Relaxed structures from a DFT study of the aqueous cleavage of the Si-C bond of Si(OH)3-C2H5 (a cluster model of a low-k film, as made or after a plasma) by acid hydrolysis with H3O⁺; 3 further explicit waters

They can include metastable forms and fragments. Learned potentials proposed many of the starting structures.

The reactants' complex (2 C, 17 H, 7 O and 1 Si atoms, charge +1, singlet), relaxed in B3LYP-D4 in a continuum of water:
27
pbc="F F F"
C -0.87 -3.224 1.798
C -0.12 -2.925 0.489
Si 0.016 -1.131 0.07
O 0.961 -0.95 -1.244
O -1.475 -0.423 -0.14
O 0.706 -0.239 1.288
O 0.453 2.982 -0.871
O 2.087 2.076 0.855
O 0.866 1.297 -2.843
O -1.851 2.277 -0.049
H -0.911 -4.307 1.996
H -1.907 -2.854 1.764
H -0.379 -2.749 2.663
H 0.905 -3.335 0.528
H -0.613 -3.43 -0.361
H 0.924 -0.139 -1.804
H -2.121 -0.856 -0.719
H 0.291 -0.251 2.165
H -0.49 2.739 -0.515
H 1.132 2.67 -0.153
H 0.61 2.396 -1.677
H 2.131 2.596 1.673
H 1.645 1.226 1.099
H 0.153 1.257 -3.502
H 1.679 1.452 -3.352
H -1.783 1.291 -0.023
H -2.036 2.552 0.863

The products' complex (2 C, 17 H, 7 O and 1 Si atoms, charge +1, singlet), relaxed in B3LYP-D4 in a continuum of water:
27
pbc="F F F"
C 0.661 -2.388 -0.835
C -0.054 -1.286 -1.615
Si -0.734 -0.151 2.453
O -1.29 0.154 3.955
O -1.232 -1.686 2.213
O -1.378 0.873 1.32
O -0.764 1.951 -2.819
O 0.869 0.073 2.39
O 2.196 0.798 0.091
O 0.066 2.187 -0.418
H -0.053 -3.133 -0.443
H 1.216 -1.976 0.024
H 1.384 -2.93 -1.467
H -0.765 -0.74 -0.975
H -0.62 -1.695 -2.467
H -1.12 1.021 4.35
H -0.968 -2.147 1.403
H -2.325 0.821 1.115
H -0.562 1.719 0.219
H -1.171 1.085 -2.986
H 0.66 -0.549 -2.015
H 2.392 0.078 -0.533
H 1.345 0.284 1.553
H 0.949 1.697 -0.326
H -1.451 2.602 -3.041
H 3.037 1.264 0.234
H -0.286 2.073 -1.38

An intermediate (2 C, 17 H, 7 O and 1 Si atoms, charge +1, singlet), relaxed in B3LYP-D4 in a continuum of water:
27
pbc="F F F"
C -1.713 -0.29 -2.002
C -0.252 -0.402 -1.59
Si 0.243 -1.25 1.013
O 0.354 -2.821 0.937
O -1.174 -0.716 1.421
O 1.576 -0.418 1.076
O 2.51 -4.123 0.479
O 1.775 2.089 1.072
O -0.412 3.045 -0.287
O -1.952 1.669 1.498
H -2.025 -1.148 -2.618
H -1.869 0.627 -2.592
H -2.374 -0.24 -1.124
H 0.072 0.457 -0.987
H 0.439 -0.477 -2.444
H 1.232 -3.315 0.752
H -2.89 1.722 1.257
H 1.639 0.624 1.098
H -1.485 0.28 1.45
H 3.182 -3.979 1.166
H -0.079 -1.369 -1.052
H 1.724 2.46 1.967
H 1.012 2.481 0.578
H -0.478 2.736 -1.206
H 2.939 -3.852 -0.35
H -0.523 4.008 -0.332
H -1.469 2.203 0.819

An intermediate (2 C, 17 H, 7 O and 1 Si atoms, charge +1, singlet), relaxed in B3LYP-D4 in a continuum of water:
27
pbc="F F F"
C 2.299 -1.316 -0.132
C 2.26 0.138 0.31
Si 0.519 0.979 1.917
O 1.385 2.227 2.387
O -0.798 1.409 1.187
O 0.484 -0.398 2.713
O -2.533 1.64 -1.899
O -2.652 -0.05 0.351
O -0.224 0.168 -2.302
O -1.196 -1.92 -0.837
H 1.751 -1.962 0.568
H 3.346 -1.654 -0.162
H 1.866 -1.437 -1.134
H 2.726 0.278 1.297
H 1.188 0.504 0.228
H 2.231 2.157 2.862
H -1.576 0.783 0.881
H 1.224 -0.753 3.236
H -2.81 1.1 -1.13
H -0.032 0.038 -3.242
H -3.226 1.509 -2.563
H -3.289 -0.357 1.016
H -2.211 -0.86 -0.04
H -1.67 -2.547 -1.404
H -1.027 0.743 -2.276
H -0.789 -1.26 -1.455
H 2.754 0.842 -0.376
